| Formula | Method | Most stable charge with Fermi level in mid gap [e] |
|---|---|---|
| Cr on Mo's site beside O on S's site in free-standing monolayer 2H-MoS2 | r2SCAN+rVV10 | 0.00 |